Task: estimate the PBEsol result for SrBiSbO6 (space group P312).
Answer: theoretical smallest direct gap 1.938 eV

Task: estimate the AM05 result for hawleyite (cadmium sulphide) (+2% [111] uniaxial strain).
Answer: theoretical smallest direct gap 1.197 eV
As measured, unstrained CdS (sphalerite, F-43m) has a band gap of 2.42 eV (298 K).

Task: estimate the HSE06@PBE result for Zn6MoWN8 (space group Pm) (+1% biaxial strain in the (010) plane).
Answer: theoretical smallest direct gap 3.948 eV

Task: estimate the mBJ result for wurtzite HgS (space group P63mc) (on the lattice of CdS).
Answer: theoretical smallest direct gap 0.746 eV
In experiments on unstrained HgS (α (cinnabar, hexagonal), P3121), the band gap is 2.0 eV.